compound, space group, case, method, γ_surf [J/m^2]
barium chromium sulfide (Ba3CrS5), P63/mcm, "(11-20) facet, S termination above 2 Ba", r²SCAN, 0.58
pyrite-type platinum diphosphide(100), -, P termination above Pt, r²SCAN, 1.63
calcium lanthanum molybdenum oxide (CaLa2MoO6), P21/c, "(10-1) facet, O termination above O and O", r²SCAN+U, 1.19
OSeTe(001), P21/m, Se termination above Te, r²SCAN+rVV10, 0.20
Y6GaAl2 intermetallic, Immm, "(101) facet, a half layer of Ga termination above Y", r²SCAN, 1.20
yttrium aluminum silicide (YAlSi), Cmcm, "(010) facet, a half layer of Al termination above Si", r²SCAN, 1.48
FeCo6Al5, Cmmm, "(021) surface, ending in half a plane of Al over Co, Al, Co, Al, Co and Fe", r²SCAN, 2.69
Mn2Ga5, P4/mbm, "(110) surface, ending in MnGa2 over 2 Ga", r²SCAN, 1.08
As2STe2(10-17), R-3m, Te termination above As, r²SCAN+rVV10, 0.26
C14 Laves phase Fe2Ti(0001), -, a half layer of Fe termination above Ti, r²SCAN, 2.80
tantalum platinum sulfide (Ta2Pt3S8), Pbam, "(100) facet, S termination above Pt, S, S, Ta and S", r²SCAN, 0.22
Sr2CaSnTe4, P2/m, "(111) surface, ending in Sr2CaSnTe4 over Sr2CaSnTe4", r²SCAN+rVV10, 0.40
tin(II) monofluorophosphate(121), P21/c, 2 O termination above O, r²SCAN+rVV10, 0.45
tantalum vanadium carbide (Ta2V2C3), C2/m, "(31-1) facet, V termination above Ta2C3", r²SCAN, 2.09
cerium rhenium boride (CeReB4), Pbam, "(100) facet, B (out of CeReB) termination above B, CeRe (out of CeReB), B, B, B, B, CeReB, B, B, CeReB and B", r²SCAN, 2.56
NiPt4, I4/m, "(110) surface, ending in half a plane of Ni over Pt", r²SCAN, 2.09
cobalt disilicide(201), Cmce, Si termination above Co2Si2, r²SCAN, 1.78
C4H8Li2O8(010), P-1, "a half layer of H termination above a half layer of Li, O, a half layer of H and O", r²SCAN+rVV10, 0.42
lutetium zirconium antimonide (LuZrSb), I4/mmm, "(001) facet, Lu termination above Sb", r²SCAN, 0.90
CaGa2Al2 intermetallic, I4/mmm, "(112) facet, Ga termination above CaAl2", r²SCAN, 0.74
neodymium metaphosphate(110), C2221, NdO termination above 2 O, r²SCAN, 0.64
barium titanium selenide (Ba2TiSe4), P21/m, "(10-1) facet, Ba termination above Se", r²SCAN+rVV10, 0.38
β-copper iodide(01-11), P-3m1, Cu termination above I, r²SCAN+rVV10, 0.20
B2 HfRh(111), -, a half layer of Rh termination above Hf, r²SCAN, 1.91